Simulation summary

Within DFT-HSE06, Cr at the Bi position in rhombohedral Bi2Te3 is found to have a nearest-neighbour Cr–Te distance, charge state 0 of 2.80 angstrom, an off-center displacement of Cr (charge state 0) of 0.32 angstrom, a nearest-neighbour Cr–Te distance, charge state -1 of 2.85 angstrom and an off-center displacement of Cr (charge state -1) of 0.21 angstrom.